Calculated properties

At the PBE0-D3(BJ)/SMD//B3LYP-D4 level, the hydrolytic scission of the Si–N linkage of Si(NHSiH3)2F-NHSiH3, a molecular model of silicon nitride, facilitated by F⁻ in aqueous medium (extra explicit waters: 3, etchant: 1 M, mechanism: associative) (remark: this method missed its lab check; in ωB97M-V/SMD it lies below a neighboring minimum, so is no barrier from that side) shows a G(TS3, Si-N breaking) − ΣG(isolated reactants) at 25 °C of 22.0 kJ mol⁻¹.
At the PBE0-D3(BJ)/SMD//B3LYP-D4 level, the aqueous cleavage of the Si-Si bond of Si(SiH3)F2-SiH3 (a cluster model of silicon) by water (helped by F⁻) (3 further explicit waters, etchant at 1 mol/L, associative path) (remark: this method missed its lab check; in ωB97M-V/SMD it lies below a neighboring minimum, so is no barrier from that side) shows a free energy of the third activated complex (H transfer) relative to the sum of the individual reactant free energies at 25 °C of 38.0 kJ mol⁻¹.
At the r2SCAN-D4/SMD//B3LYP-D4 level, the cleavage of the Si–O bond by HF in water for the Si(OSiH3)(OH)2-OSiH3 cluster model of SiO2 (extra explicit waters: 6, etchant: 1 M, mechanism: associative) (remark: this method missed its lab check; in ωB97M-V/SMD it lies below a neighboring minimum, so is no barrier from that side) shows a G(TS3, Si-O breaking) − ΣG(isolated reactants) at 25 °C of 39.1 kJ mol⁻¹.
According to ωB97M-V/C-PCM//B3LYP-D4, the cleavage of the In–Sb bond by HCl in water for the In(OH)2(H2O)-SbH2 cluster model of InSb (pathway with the new ligand coordinating to the metal first, 3 additional explicit waters, preformed etchant complex at 1 mol/L) (remark: this method missed its lab check; the vibrations don't confirm a saddle; includes the metal's uptake of water; the metal may hold too few waters) has a G(TS3, In-Sb breaking) − ΣG(isolated reactants) at 25 °C of -4.2 kJ mol⁻¹.
At the r2SCAN-D4/SMD//B3LYP-D4 level, the reaction of F⁻ with the GeH(GeH3)(OH)–H cluster model of Ge that breaks the Ge–H bond in water (extra explicit waters: 3, etchant: 1 M, mechanism: associative) (remark: this method missed its lab check; in ωB97M-V/SMD it lies below a neighboring minimum, so is no barrier from that side) shows a free energy of the third activated complex (H transfer) relative to the sum of the individual reactant free energies at 25 °C of 119.1 kJ mol⁻¹.
According to r2SCAN-D4/SMD//B3LYP-D4, the wet-etch step in which aqueous OH⁻ breaks the Si-H bond of SiGe (modeled as the cluster SiH2(GeH3)-H) (extra explicit waters: 3, etchant: 1 M, mechanism: associative) (remark: this method missed its lab check; in ωB97M-V/SMD it lies below a neighboring minimum, so is no barrier from that side) has a free energy of the third activated complex (H transfer) relative to the sum of the individual reactant free energies at 25 °C of 39.5 kJ mol⁻¹.
According to r2SCAN-D4/SMD//B3LYP-D4, the reaction of Ge(OH)2F–OGe(OH)3 (model compound for GeO2) with HF and the H3O⁺ ion that cleaves the Ge–O linkage in water (with 3 extra water molecules treated explicitly, 1 mol L⁻¹ preassembled etchant, via an associative pathway) (remark: this method missed its lab check; no saddle was found, so a constrained structure stands in for it) has a G(TS3, Ge-O breaking) − ΣG(isolated reactants) at 25 °C of 23.7 kJ mol⁻¹.
According to LC-ωPBE-D3(BJ)/SMD//B3LYP-D4, the aqueous cleavage of the Si-N bond of SiH(OH)2-NHSiH3 (a cluster model of silicon nitride) by OH⁻ (3 further explicit waters, etchant at 1 mol/L, associative path) (remark: this method missed its lab check; in ωB97M-V/SMD it lies below a neighboring minimum, so is no barrier from that side) has a G(TS3, Si-N breaking) − ΣG(isolated reactants) at 25 °C of 39.0 kJ mol⁻¹.
At the DLPNO-CCSD(T)/CBS//B3LYP-D4 plus ωB97M-V/SMD solvation level, the H3O⁺-assisted cleavage of the Si–N bond of Si(NHSiH3)2F-NHSiH3 (a Si3N4 model cluster) by HF in water (with 3 extra water molecules treated explicitly, 1 mol L⁻¹ preassembled etchant, via an associative pathway) (remark: this method missed its lab check) shows a free-energy change at 25 °C on going from the isolated reactants to the third transition state (formation of the Si-O bond) of -21.9 kJ mol⁻¹, a free energy ΔG of the fourth reaction intermediate referenced to infinitely separated reactants (adduct, 25 °C) of -56.6 kJ mol⁻¹, a ΔG(INT5, adduct) at 25 °C relative to separated reactants of -35.9 kJ mol⁻¹, a ΔG(TS5) vs. separated reactants (2 H transfers, 25 °C) of -20.7 kJ mol⁻¹, a Gibbs energy at 25 °C of the sixth reaction intermediate (adduct) minus that of the separated reactants of -85.3 kJ mol⁻¹ and a free energy of the sixth transition state (Si-N bond breaking) relative to the isolated reactants at 25 °C of -50.4 kJ mol⁻¹.
According to PBE0-D3(BJ)/SMD//B3LYP-D4, Si–N bond cleavage in Si(NH2)3-N(CH3)SiH3 (a cluster model of SiCN) by OH⁻ in aqueous solution (extra explicit waters: 3, etchant: 1 M, mechanism: associative) (remark: this method missed its lab check; in ωB97M-V/SMD it lies below a neighboring minimum, so is no barrier from that side) has a free energy of the third activated complex (H transfer) relative to the sum of the individual reactant free energies at 25 °C of 56.2 kJ mol⁻¹.
According to r2SCAN-D4/SMD//B3LYP-D4, Ga–As bond cleavage in Ga(OH)2(H2O)-AsH2 (a cluster model of GaAs) by HF2⁻ in aqueous solution (3 additional explicit water molecules, 1 M etchant, pathway in which the metal first binds the incoming group) (remark: this method missed its lab check; in ωB97M-V/SMD it lies below a neighboring minimum, so is no barrier from that side; the vibrations don't confirm a saddle; includes the metal's uptake of water; the metal may hold too few waters) has a G(TS3, Ga-As breaking) − ΣG(isolated reactants) at 25 °C of -0.9 kJ mol⁻¹.
At the LC-ωPBE-D3(BJ)/SMD//B3LYP-D4 level, the Si–Si bond-breaking reaction of F⁻ with Si(GeH3)(SiH3)(OH)-SiH3, a cluster model for SiGe, in water (extra explicit waters: 3, etchant: 1 M, mechanism: associative) (remark: this method missed its lab check; in ωB97M-V/SMD it lies below a neighboring minimum, so is no barrier from that side) shows a free energy of the third activated complex (H transfer) relative to the sum of the individual reactant free energies at 25 °C of 71.1 kJ mol⁻¹.
According to r2SCAN-D4/SMD//B3LYP-D4, the aqueous cleavage of the Si-O bond of Si(OSiH3)(OH)F-OSiH3 (a cluster model of SiO2) by water (helped by H3PO4) (3 further explicit waters, etchant at 1 mol/L, associative path) (remark: this method missed its lab check; in ωB97M-V/SMD it lies below a neighboring minimum, so is no barrier from that side) has a free energy of the third activated complex (H transfer) relative to the sum of the individual reactant free energies at 25 °C of 41.5 kJ mol⁻¹ and a free energy of the Si–O bond-breaking transition state TS4 relative to the isolated reactants at 25 °C of 48.8 kJ mol⁻¹.
At the ωB97M-V/C-PCM//B3LYP-D4 level, the rupture of the Hf–O linkage of Hf(OH)3–OSi(OH)3 (a molecular model of hafnium silicate) on reaction with HCl in water (pathway with the new ligand coordinating to the metal first, 3 additional explicit waters, preformed etchant complex at 1 mol/L) (remark: this method missed its lab check; no saddle was found, so a constrained structure stands in for it; includes the metal's uptake of water; the metal may hold too few waters; forms with a further bridge, which can be much lower, were left out) shows a G(TS3, Hf-O breaking) − ΣG(isolated reactants) at 25 °C of -26.5 kJ mol⁻¹.
According to ωB97M-V/SMD//B3LYP-D4, the aqueous cleavage of the Ge-H bond of GeH(SiH3)F-H (a cluster model of SiGe) by OH⁻ (3 further explicit waters, etchant at 1 mol/L, associative path) (remark: this method missed its lab check; in ωB97M-V/SMD it lies below a neighboring minimum, so is no barrier from that side) has a free energy of the third activated complex (H transfer) relative to the sum of the individual reactant free energies at 25 °C of 88.1 kJ mol⁻¹.
At the r2SCAN-D4/SMD//B3LYP-D4 level, the aqueous Ge–Si oxidation reaction between H2O2 and the GeH(OH)2–SiH3 molecular cluster model of SiGe (3 additional explicit water molecules, 1 M etchant, stepwise oxidation) (remark: this method missed its lab check; no saddle was found, so a constrained structure stands in for it) shows a free-energy change at 25 °C on going from the isolated reactants to the third transition state (formation of the Si-O bond) of 46.6 kJ mol⁻¹.